Simulation summary

| Formula | System | Theory | Remark | Zn 2p3/2 core ionization energy (relative to the vacuum level of the surface with no adsorbate, calibrated using one experimental peak) [eV] |
|---|---|---|---|---|
| hydroxylated w-ZnO(0001) with a bridging OH coverage of 5.6 nm⁻² | Zn atom (in C2H5Zn; bonded to C, and to 2 O of the surface) of reacted ZnEt2 (split into C2H5Zn (on O) and C2H5 (on Zn)), surface coverage 0.92 nm⁻² | r2SCAN ΔSCF on r2SCAN+rVV10 geometries | its lab check passed, but had no case like this; the slab has an unscreened polarization field; the slab's own field lowers the top's lines by roughly 0.2 eV against the substrate's; its calibration, in a metal, may not carry over; other products may be lower | 1024.80 |